## hexagonal Zn3Mg4 (P6_3/m, hexagonal)
DFT (PBEsol) results
bulk modulus K: 50 GPa

## tetragonal Al9NbTa2 (I4/mmm, tetragonal), point defect Si_Al (site 4 of 4), substitution level 1/36
DFT (PBEsol) results
electronic density of states near the Fermi level (within about 0.4 eV): 0.196 states/eV per atom

## orthorhombic HgMg2CdS3Se (Amm2, orthorhombic)
DFT (PBEsol) results
formation energy from the elements: -0.9 eV per atom

## monoclinic Y4GeBi2Te (P2/m, monoclinic)
optPBE-vdW results
electronic density of states near the Fermi level (within about 0.4 eV): 0.226 states/eV per atom

## monoclinic La6As2SeS3 (C2/m, monoclinic), neutral point defect S_As, 36-site supercell, all Δμ = 0 relative to the elemental phases
DFT (PBEsol) results
formation energy E_f: -1.3 eV

## orthorhombic ZnSr2PAs (Cmc2_1, orthorhombic), (110) slab, d_slab = 4.1 Å
r²SCAN+D3(BJ)-ATM results
electron affinity: 1.8 eV

## triclinic V3TiO8 (P1, triclinic)
DFT (r2SCAN) results
a-axis lattice constant: 3.696 Å
b lattice parameter: 6.283 Å
lattice parameter c: 6.443 Å

## Al4N3P (P3m1)
PET-MAD-S 1.6 (machine-learned potential) results
wavenumber of the lowest-lying optical phonon at the Brillouin zone centre (negative if imaginary): 117.3 1/cm